We ran DFT-PBEsol on RuCu in #38 and found that its average DOS within approximately ±0.2 eV of the Fermi level is 0.940 states/eV per atom, its VRH shear modulus G is 87.66 GPa, its aggregate Young's modulus Y (VRH) is 235.2 GPa, its intraband plasma frequency ω<sub>p</sub> (isotropic average) is 3.691 eV, its ρ × λ (directional average) is 10.13 10⁻¹⁶ Ω m² and its Poisson's ratio ν<sub>H</sub> in the Hill approximation is 0.341.
When ordered MgSe<sub>0.25</sub>Te<sub>0.75</sub> in #160 is calculated with DFT-PBEsol (remark: without LO-TO splitting), the highest optical phonon frequency at Γ is 302 1/cm.
We ran DFT-r2SCAN on Hf4Pd in I4/mmm and found that its min. optical phonon freq. at Γ (imag. as negative) is 60.27 1/cm.
We ran evGW0@PBEsol on Rb<sub>2</sub>LiScF<sub>6</sub> in #225 and found that its computed band-gap energy is 11.51 eV.
When In3Al2NP4 in Imm2 is calculated with DFT-PBEsol (remark: doubtful: the gap is so narrow that the bands may be crossed or inverted), the computed band-gap energy is 0.09 eV.
When A15 Nb<sub>3</sub>Os in #223 is calculated with DFT-PBEsol, the compression modulus is 245 GPa.
When NbSe (niobium monoselenide) in #194 is calculated with DFT-HSE06 (remark: without LO-TO splitting), the highest optical phonon frequency at Γ is 244 1/cm.
We ran DFT-r2SCAN on NbS (niobium monosulfide) in #187 and found that its average DOS within approximately ±0.4 eV of the Fermi level is 0.590 states/eV per atom.
We ran DFT-PBEsol on ordered KSbS<sub>0.5</sub>TeSe<sub>0.5</sub> in #1 and found that its mean atomic volume is 34.3 Å^3/atom.
We ran DFT-PBEsol on NaIn3P2Te2 in P-4m2 (-1% biaxial strain in the (001) plane) and found that its min. optical phonon freq. at Γ (imag. as negative) is 18.37 1/cm.
When Pt<sub>2</sub>AuCu in #123 is calculated with rev-vdW-DF2, the average DOS within approximately ±0.2 eV of the Fermi level is 0.962 states/eV per atom and the mean magnitude of the group velocity on the Fermi surface is 4.066 10⁵ m/s.
We ran DFT-PBEsol on InGa<sub>2</sub>P<sub>2</sub>As in #119 (0.5 GPa) (remark: without LO-TO splitting) and found that its highest optical phonon frequency at Γ is 350 1/cm.
We ran WC on CsBeAs in #194 and found that its ΔH<sub>f</sub> is -0.35 eV per atom.
We ran PBEsol+SOC on Y<sub>2</sub>CrN in #166 ((0001) plane strained biaxially by +3%, remaining dimensions unchanged) and found that its net magnetization is 0.94 μB per atom.
We ran DFT-HSE06 on MnGaP<sub>2</sub>O<sub>8</sub> in #5 and found that its computed band-gap energy is 3.57 eV.
When ZrCuIn<sub>2</sub> in #123 (lattice fixed to that of ZrAgIn<sub>2</sub>) is calculated with MACE-MPA-0 (machine-learned potential) (remark: without LO-TO splitting), the highest optical phonon frequency at Γ is 163 1/cm.